Calculated properties

Compound  Case  Functional  Remark  Result
amorphous In-Ga oxide (In:Ga = 3:1)  O atom (bonded to 2 In and 1 Ga; 3.27 Å from the defect) at interstitial H (charge -1; as a hydroxyl; nearest metals Ga at 2.5 Å, Ga at 2.5 Å, In at 2.5 Å, In at 2.6 Å and In at 2.7 Å)  r²SCAN  such values missed their lab check; a learned potential made the glass; metals trap two of the electrons, and in HSE06 such forms are almost never as stable as charge +1  quadrupole coupling C_Q of ¹⁷O 4.01 MHz; field-gradient asymmetry η 0.81
Ga2O3 in the amorphous phase  Ga atom (neighbours O at 1.80, 1.84 and 1.90 Å; nearest metal Ga at 2.61 Å; 3.78 Å from the defect) at an O vacancy holding one H (charge 0; as H on metal; the missing O was bonded to 3 Ga; nearest metals Ga at 1.7 Å, Ga at 1.8 Å, Ga at 2.4 Å, Ga at 3.0 Å and Ga at 3.2 Å)  LAK on r2SCAN geometries  not checked against measurements; a learned potential made the glass; the isotropic part lacks core polarization; this form is never the stable one in HSE06  isotropic ⁶⁹Ga hyperfine coupling 1149 MHz; principal ⁶⁹Ga hyperfine value (smallest in size) 1082 MHz; principal ⁶⁹Ga hyperfine value (middle in size) 1089 MHz; principal ⁶⁹Ga hyperfine value (largest in size) 1277 MHz